Calculated properties

Compound, Symmetry, Case, Functional, Remark, Result
Sn3S3Se2Te, P1, "Sb substituting for Te, 1 in 4", LDA, -, calculated electronic gap between occupied and empty levels 0.000 eV
rhombohedral CdCrF₆ (cadmium chromium fluoride), R-3, "Bi incorporated on the Cd sublattice, 1 in 4", r2SCAN, -, calculated electronic gap between occupied and empty levels 0.000 eV
orthorhombic La₅Rh₂Bi intermetallic, Fmmm, "neutral Bi interstitial, 32-atom cell", HSE06, -, calculated electronic gap between occupied and empty levels 0.000 eV
trigonal Na₂TiF₆ (sodium titanium fluoride), P-31m, "O incorporated on the F sublattice, 1 in 18", LDA, -, calculated electronic gap between occupied and empty levels 0.324 eV
orthorhombic NiB₄O₇, Cmcm, "Al incorporated on the B sublattice (site 2 of 2), 1 in 16", HSE06, -, calculated electronic gap between occupied and empty levels 4.707 eV; total spin moment per cell 8 μB; highest spin magnetic moment among all atomic sites 1.754 μB
LaBiTe, Pnma, -, SOGGA, -, calculated electronic gap between occupied and empty levels 0.101 eV
double perovskite Ca₂FeSbO₆, -, "Mn incorporated on the Fe sublattice, 1 in 4", r2SCAN, not the ground state, calculated electronic gap between occupied and empty levels 0.493 eV
monoclinic Ta₃Nb₃AsP₅, Cm, "neutral P antisite on the Ta site (site 1 of 3), 36-atom cell", HSE06, -, calculated electronic gap between occupied and empty levels 0.000 eV
AuCuIn2Te4, I-4, "Cd substituting for Au, 1 in 5", r2SCAN, -, calculated electronic gap between occupied and empty levels 0.000 eV
tetragonal SnSi₇Ge₈, P-42m, "neutral Si vacancy defect (site 3 of 4), 32-atom cell", PBEsol, -, calculated electronic gap between occupied and empty levels 0.000 eV
zinc blende InAs, -, "Nb incorporated on the In sublattice, 25% Nb", PBEsol, doubtful: the cell isn't fully relaxed, calculated electronic gap between occupied and empty levels 0.000 eV
monoclinic BaV₃O₈ (barium vanadium oxide), P2₁/m, "Mn incorporated on the vanadium sublattice (site 1 of 3), 1 in 12", r2SCAN+rVV10, doubtful: the cell's symmetry or starting geometry may have kept it from a lower structure, calculated electronic gap between occupied and empty levels 0.124 eV
chalcopyrite AgAlTe₂, -, "Hf incorporated on the Al sublattice, 1 in 10", r2SCAN50, -, calculated electronic gap between occupied and empty levels 3.694 eV; total spin moment per cell 1 μB; highest spin magnetic moment among all atomic sites 0.686 μB
AgCu2SbS4, I-42m, "neutral Ag vacancy, 32-atom cell", HSE06, -, calculated electronic gap between occupied and empty levels 0.000 eV
SnGeSi14, I-4m2, -, PBEsol, -, calculated electronic gap between occupied and empty levels 0.122 eV
HfZrS₂Te₂, -, "Bi incorporated on the Te sublattice (next to 2 Hf and 1 Zr) in a sheet, 25% Bi", LAK, -, calculated electronic gap between occupied and empty levels 0.000 eV
monoclinic In₈P₂SnAs₅, P2, middle pair, r2SCAN+rVV10, -, calculated electronic gap between occupied and empty levels 0.000 eV
wurtzite MgTe, P63mc, "Rh substituting for Mg, 1 in 18", WC, -, calculated electronic gap between occupied and empty levels 0.567 eV
triclinic PbCdSn₂Se₄ (lead cadmium tin selenide), P-1, "In incorporated on the Pb sublattice, 1 in 4", r2SCAN, -, calculated electronic gap between occupied and empty levels 0.000 eV
rock salt SrO, -, "Ir incorporated on the Sr sublattice, 1 in 27", B3PW91, -, calculated electronic gap between occupied and empty levels 1.711 eV; total spin moment per cell 1 μB; highest spin magnetic moment among all atomic sites 0.796 μB
triclinic Pb₂Sn₈Se₅Te₅, P1, "neutral Sn antisite on the Pb site (next to 6 Se), 40-atom cell", r2SCAN, -, calculated electronic gap between occupied and empty levels 0.182 eV
triclinic InGaAsSb, P1, "neutral As antisite on the In site (site 2 of 2), 32-atom cell", PBEsol, -, calculated electronic gap between occupied and empty levels 0.000 eV
trigonal Hf₃Zr₂S₆Se₄, P3m1, "Sc incorporated on the Zr sublattice (next to 6 S), 1 in 6", DD-RSH-CAM, -, calculated electronic gap between occupied and empty levels 0.000 eV
triclinic Li₄WO₅ (lithium tungsten oxide), P-1, "Co incorporated on the Li sublattice (site 2 of 5), 1 in 16", HSEsol, -, calculated electronic gap between occupied and empty levels 1.695 eV; total spin moment per cell 2 μB; highest spin magnetic moment among all atomic sites 2.187 μB
cubic Sc₂Pd intermetallic, Fd-3m, -, PBEsol, -, calculated electronic gap between occupied and empty levels 0.000 eV
Mo4S7Te, P3m1, "neutral S vacancy (site 3 of 7), 36-atom cell", rVV10, -, calculated electronic gap between occupied and empty levels 0.000 eV
fergusonite YNbO₄, -, "Co incorporated on the Nb sublattice, 1 in 4", DD-RSH-CAM, -, calculated electronic gap between occupied and empty levels 1.161 eV; total spin moment per cell 4 μB; highest spin magnetic moment among all atomic sites 3.463 μB
monoclinic Cu₂CdSnSTe₃, Cm, -, HISS, -, calculated electronic gap between occupied and empty levels 1.195 eV
monoclinic Ta₂Nb₂As₅P₃, Cm, "neutral As vacancy defect (next to 2 Nb, 3 P and 1 Ta), 36-atom cell", HSE06, -, calculated electronic gap between occupied and empty levels 0.000 eV
Cd2SeTe, Cm, "As substituting for Te (site 3 of 4), 25% As", LDA, -, calculated electronic gap between occupied and empty levels 0.000 eV
GaAlAsSb, Cm, "Zn substituting for Ga (site 1 of 3), 1 in 9", HSE06, -, calculated electronic gap between occupied and empty levels 0.000 eV
GaAl6P6As, R3m, "neutral P vacancy (site 2 of 6), 42-atom cell", HISS, -, calculated electronic gap between occupied and empty levels 0.000 eV